Simulation summary

Within r2SCAN+rVV10, the reaction [C2H3O2]* + Ru(tmm)(CO)3 → [C2H3O2]Ru(tmm)(CO)2* + CO (Ru(tmm)(CO)3 = tricarbonyl(trimethylenemethane)ruthenium) at a full inhibitor layer of acetic acid (bound by AcOH + OH* → C2H3O2* + H2O; 3.4 per nm²), less one molecule per cell, on amorphous SiO2 with 4.1 OH/nm² (1.45 nm² surface unit cell) (remark: an unconfirmed saddle; one patch of a glass that a learned potential made; the slab has a lower form) is found to have a r‡(Ru–O) for the reacting atoms of 2.58 Å and a r‡(Ru–C) for the reacting atoms of 2.75 Å.